DFT results

gaseous Fe(C6H12NS2)3 (C6H12NS2 has SMILES CCN(C(=S)[S-])C(C)C), from the P21/c crystal, 4 f.u. per primitive cell / r2SCAN on an unrelaxed geometry taken from a crystal / energy of the S = 3/2 state relative to the S = 1/2 state 54 kJ mol⁻¹ / energy of the S = 5/2 state relative to the S = 1/2 state 61 kJ mol⁻¹